DFT results

TiZnGa in #187, (11-20) face, 16.7 Å film | hybrid DFT (HSE06) | calculated E_g 0.00 eV